−3%-strained Si(111) with a mixed 2:1 Cl/H termination | LDA (remark: counted from the hydrogen-terminated face) | induced surface stress Δσ_s 0.0680 N/m